Simulation summary

DFT-r2SCAN predicts that hexagonal Ba3La (P-6m2) has a nearest-neighbour bond length d(Ba–La) of 4.15 angstrom and a first-neighbor distance r(Ba–Ba) of 4.30 angstrom.
DFT-r2SCAN predicts that trigonal MgZrPd2Ga2 (P-3m1) has an ε″ (interband, 0.5 eV) of 54, an ε″ (interband, 0.75 eV) of 22, an ε″ (interband, 1 eV) of 15, an ε″ (interband, 1.25 eV) of 10, an ε″ (interband, 1.5 eV) of 12 and an ε″ (interband, 2 eV) of 13.
DFT-r2SCAN predicts that Ti5Nb2Mo5 (C2/m) has a volume-normalised absorption cross-section of a small spherical particle in water over 400–700 nm of 11 μm²/μm³ and a volume-normalised absorption cross-section of a small spherical particle in water over 700–1350 nm of 3.8 μm²/μm³.
r²SCAN+rVV10 gives trigonal Cs3Ag2PbCl9 (P-3m1) a nearest-neighbour bond length d(Ag–Cl) of 2.57 angstrom, a nearest-neighbour bond length d(Pb–Cl) of 2.69 angstrom and a nearest-neighbour bond length d(Cs–Cl) of 3.62 angstrom.
DFT-r2SCAN gives tetragonal SrNi2Cu4 (I4/mmm) an unscreened Drude plasma frequency ħω_p of 3.66 eV, a lowest principal unscreened plasma frequency of 2.97 eV, a lowest-energy plasmon of 8.71 eV, a −Re(ε)/Im(ε) at a wavelength of 633 nm of 0.24, a percentage of solar radiation absorbed by an opaque slab of 39 % and a visible light transmission (VLT) through a 10 nm film of 25 %.
r²SCAN+U gives Ag3CrF7 (Cmmm) a chromium electric field gradient (Vzz) of 4.68 ×10²¹ V/m², a Cr-site field-gradient asymmetry parameter of 0.04, a magnitude of the Cr quadrupole coupling constant of 17.0 MHz and a highest-frequency Cr NQR line of 8.49 MHz.
DFT-r2SCAN predicts that tetragonal Ni2CuZn3 (P4/mmm) has an intensity reflection coefficient at 450 nm of 41 %, an intensity reflection coefficient at 550 nm of 59 %, an intensity reflection coefficient at 633 nm of 67 % and an intensity reflection coefficient at 650 nm of 69 %.
DFT-r2SCAN gives Zr3S4 (Cmmm) a shear modulus G of 50.6 GPa, an elastic modulus (E) of 131 GPa, a Poisson's ratio ν of 0.29, a volumetric mass density of 4.84 g/cm3, a bulk modulus of 103 GPa and a universal anisotropic index of 2.2.
DFT-r2SCAN predicts that LaRhPdAs2 (P4/nmm) has an unscreened Drude plasma frequency ħω_p of 4.09 eV, a lowest principal unscreened plasma frequency of 2.71 eV, a lowest-energy plasmon of 15.73 eV, a −Re(ε)/Im(ε) at a wavelength of 633 nm of 0.04, a percentage of solar radiation absorbed by an opaque slab of 47 % and a visible light transmission (VLT) through a 10 nm film of 43 %.
r²SCAN+U gives monoclinic Cs2MgV3F12 (C2/m) a nearest-neighbour bond length d(V–F) of 1.92 angstrom, a nearest-neighbour bond length d(Mg–F) of 1.97 angstrom and a nearest-neighbour bond length d(Cs–F) of 3.14 angstrom.
r²SCAN+rVV10 shifted to the HSE06 gap gives C8H10Cu2F4N4O2 (P21/c) a refractive index extrapolated to infinite wavelength of 1.72, a high-frequency dielectric constant of 2.95, a n(589 nm) of 1.75, a double refraction at long wavelengths of 0.258, a Δn(589 nm) of 0.282 and a reciprocal dispersive power of 26.
DFT-r2SCAN gives CuCoTe4 (C2/m) a second-order elastic constant C44 of 22.7 GPa, a second-order elastic constant C55 of 30.2 GPa, a second-order elastic constant C66 of 27.9 GPa, a second-order elastic constant C15 of 1.4 GPa, a second-order elastic constant C25 of 1.0 GPa and a second-order elastic constant C35 of -11.9 GPa.
r²SCAN + spin-orbit coupling predicts that monoclinic vanadium oxytrifluoride (P21/c) has a VB spin splitting of 0.00 meV, a valence-band spin-splitting strength αv of 0.00 eV Å, a CB spin splitting of 0.00 meV and a k-linear conduction-band spin-splitting coefficient of 0.00 eV Å.
DFT-r2SCAN predicts that monoclinic RbSe2IO8 (C2/m) has an energy separation between the two highest valence bands of 0.48 eV.
r²SCAN+rVV10 gives triclinic C6H16Cl6N4O4Re (P-1) a band gap pressure coefficient of -36.9 meV/GPa, a calculated volume deformation potential of the band gap aV of 0.63 eV, a calculated change in the smallest direct energy gap per unit volumetric strain of -1.56 eV, a logarithmic volume derivative of the magnetic moment of 0.02 and a bulk modulus of 17.2 GPa.
r²SCAN shifted to the HSE06 gap predicts that tetragonal BaPuF5 (P4/mmm) has a refractive index for 589 nm light polarised normal to the c axis of 1.62 and a RI at 589 nm (along c) of 1.58.